First-principles data

At the ωB97M-V//r²SCAN+rVV10 level, adsorption structure of InCl<sub>3</sub> on bare, non-hydroxylated α-Al<sub>2</sub>O<sub>3</sub>(0001) (not dissociated, surface concentration 0.73E14 cm-2) (remark: not checked against measurements; counts from the monomer, though the vapour can be largely dimers) shows an adsorption energy, defined as E(adsorbate/surface) − E(surface) − E(free adsorbate) of -4.90 eV.